Within LDA, MgK$_2$ZnH$_5$F (I4mm) (remark: doubtful: it includes the strain energy of another functional's geometry) is found to have a formation energy referenced to the Fm$\bar{3}$m phases of MgK$_2$ZnF$_6$ and MgK$_2$ZnH$_6$ of -6.745 meV atom⁻¹.

Within MS-PBEl, MgK2ZnH4F2 (I4/mmm) (remark: doubtful: the cell and its end members may not have kept one structure) is found to have a formation energy referenced to the Fm$\bar{3}$m phases of MgK$_2$ZnF$_6$ and MgK$_2$ZnH$_6$ of -15.43 meV atom⁻¹.